Computed values

harmonic transition-state theory on rev-vdW-DF2 run on the reaction acac* + HCOOH* → Hacac* + HCOO* on Ir(100), Hacac: acetylacetone (enol), acac: acetylacetonate (remark: this method missed its lab check on barriers; the barrier may be too low, as DFT didn't follow the whole path; a lower minimum lies just before the saddle) finished: lg(k_f/s⁻¹) at 200 °C, site-normalised, unit coverages = 11.5, lg(k_f/s⁻¹) at 300 °C, site-normalised, unit coverages = 11.4, lg(k_f/s⁻¹) at 400 °C, site-normalised, unit coverages = 11.3
harmonic transition-state theory on r2SCAN+rVV10//rev-vdW-DF2 run on the reaction Hf(cyclo[CCHCHCHCH])(N(CH3)2)3* → Hf(N(CH3)2)3* + cyclo[CCHCHCHCH]* on Hf/N-terminated HfN(100) (remark: the same calculation in rev-vdW-DF2 missed its lab check on barriers; an adsorbate's ring lies on the surface, and has nearly left its metal; no saddle was found on the path) finished: log10 of the rate constant of the forward reaction in s⁻¹ at 200 °C = 8.1, log10 of the rate constant of the forward reaction in s⁻¹ at 300 °C = 9.1, log10 of the rate constant of the forward reaction in s⁻¹ at 400 °C = 9.8